DFT results

* orthorhombic Ag1 Ba3 Sn3 (space group Imm2), (001) slab: the study of adsorption in HSE06 (starting from r2SCAN+rVV10's structures) (remark: on one of two sides that nearly tie) energy of adsorption of HCOO from the Heyd–Scuseria–Ernzerhof (HSE06) functional -2.68 eV, HSE06 adsorption energy difference (COOH minus HCOO) 1.413 eV